Calculated properties

O* on EtCp-precovered Rh(211) (1.7 EtCp/nm²), in-plane cell area 1.78 nm² / RPBE//rev-vdW-DF2 (remark: the same calculation in rev-vdW-DF2 missed its lab check on clean surfaces) / formation energy referenced to gas-phase H2O and H2 0.18 eV